MgS (magnesium monosulfide) (R3m, no. 160), point defect F_S, site at 0 0 0.53, multiplicity 3, Wyckoff letter a by r²SCAN with HSE06 band edges => donor level (+1/0) above Ev 3.70 eV, donor level (+1/0) below Ec 0.83 eV, acceptor level (0/−1) above Ev 3.98 eV, acceptor level (0/−1) below Ec 0.55 eV
4H-carborundum, (H_i + Ga_Si) complex by HSE06 hybrid DFT => transition level (0/−2) above Ev 2.60 eV, transition level (0/−2) below Ec 0.54 eV